First-principles data

With optB88-vdW, we obtain for Ba2SrSiCl2 in Immm a Debye temperature derived from elastic moduli of 196.4 K. Calculations on BaMgPd2Ag2 intermetallic in P-3m1 with PBEsol yield a lowest zone-centre optic mode frequency (negative when imaginary) of 26.87 cm⁻¹. With SevenNet-l3i5 (machine-learned potential), we obtain for Ti5In intermetallic in P-62m (biaxially strained by -1% in the (0001) plane) an E(ε) − E(0) of 1.172 meV per atom and a direction-averaged in-plane stress σip (positive for tension) of -1.003 GPa. With AM05, we obtain for ordered In0.2Sc0.2Al0.6N in R3m (+2.4% uniaxial strain parallel to [0001]) an E(ε) − E(0) of 6.734 meV per atom and an axial stress under uniaxial loading (tensile positive) of 7.537 GPa.